DFT results

## an isolated pair of neutral S and Sb atoms, lowest electronic state found, relative to the separate atoms
scalar-relativistic r²SCAN results
remark: not checked against measurements
E<sub>int</sub> at R = 0.6 Å: 886.9 eV
E<sub>int</sub> at R = 0.7 Å: 531.6 eV
E<sub>int</sub> at R = 0.8 Å: 323.5 eV
E<sub>int</sub> at R = 0.9 Å: 204.9 eV
E<sub>int</sub> at R = 1 Å: 134.5 eV
E<sub>int</sub> at R = 1.1 Å: 90.25 eV

## an isolated pair of neutral Fe and Os atoms, lowest electronic state found, relative to the separate atoms
scalar-relativistic ωB97M-V results
remark: not checked against measurements
E<sub>int</sub> at R = 0.3 Å: 10788.5 eV
E<sub>int</sub> at R = 0.35 Å: 7139.9 eV
E<sub>int</sub> at R = 0.4 Å: 4824.9 eV
E<sub>int</sub> at R = 0.45 Å: 3365.8 eV
E<sub>int</sub> at R = 0.5 Å: 2414.5 eV
E<sub>int</sub> at R = 0.6 Å: 1301.9 eV

## isolated Fe⁰–Au⁰ atom pair, lowest state found, referenced to the free atoms
scalar-relativistic ωB97M-V results
remark: not checked against measurements
E<sub>int</sub> at R = 0.8 Å: 430.3 eV
E<sub>int</sub> at R = 0.9 Å: 256.9 eV
E<sub>int</sub> at R = 1 Å: 158.2 eV
E<sub>int</sub> at R = 1.1 Å: 99.93 eV
E<sub>int</sub> at R = 1.2 Å: 64.41 eV
E<sub>int</sub> at R = 1.3 Å: 41.67 eV

## isolated Na⁰–Rb⁰ atom pair, lowest state found, referenced to the free atoms
scalar-relativistic LDA results
remark: not checked against measurements
E<sub>int</sub> at R = 1.1 Å: 54.83 eV
E<sub>int</sub> at R = 1.2 Å: 38.69 eV
E<sub>int</sub> at R = 1.3 Å: 27.21 eV
E<sub>int</sub> at R = 1.4 Å: 19.01 eV
E<sub>int</sub> at R = 1.5 Å: 13.21 eV
E<sub>int</sub> at R = 1.6 Å: 9.156 eV

## an isolated pair of neutral O and As atoms, lowest electronic state found, relative to the separate atoms
scalar-relativistic ωB97M-V results
remark: not checked against measurements
E<sub>int</sub> at R = 0.45 Å: 733.7 eV
E<sub>int</sub> at R = 0.5 Å: 536.1 eV
E<sub>int</sub> at R = 0.6 Å: 304.8 eV
E<sub>int</sub> at R = 0.7 Å: 183.3 eV
E<sub>int</sub> at R = 0.8 Å: 110.2 eV
E<sub>int</sub> at R = 0.9 Å: 62.76 eV

## isolated P⁰–Zr⁰ atom pair, lowest state found, referenced to the free atoms
scalar-relativistic LDA results
remark: not checked against measurements
E<sub>int</sub> at R = 1.1 Å: 69.44 eV
E<sub>int</sub> at R = 1.2 Å: 43.53 eV
E<sub>int</sub> at R = 1.3 Å: 27.11 eV
E<sub>int</sub> at R = 1.4 Å: 16.24 eV
E<sub>int</sub> at R = 1.5 Å: 8.612 eV
E<sub>int</sub> at R = 1.6 Å: 3.368 eV

## isolated Te⁰–Ba⁰ atom pair, lowest state found, referenced to the free atoms
scalar-relativistic PBE0 results
remark: not checked against measurements
E<sub>int</sub> at R = 2.4 Å: -1.604 eV
E<sub>int</sub> at R = 2.6 Å: -3.074 eV

## isolated O⁰–Au⁰ atom pair, lowest state found, referenced to the free atoms
scalar-relativistic CCSD(T) results
remark: not checked against measurements
E<sub>int</sub> at R = 0.5 Å: 964.2 eV
E<sub>int</sub> at R = 0.6 Å: 526.2 eV
E<sub>int</sub> at R = 0.7 Å: 295.9 eV
E<sub>int</sub> at R = 0.8 Å: 172.4 eV
E<sub>int</sub> at R = 0.9 Å: 102.7 eV
E<sub>int</sub> at R = 1 Å: 61.26 eV